DFT results

Task: estimate the GGA-PBE result for the Cu2 Sr1 (0001) surface [P6/mmm].
Answer: E<sub>surf</sub> 0.82 J m⁻²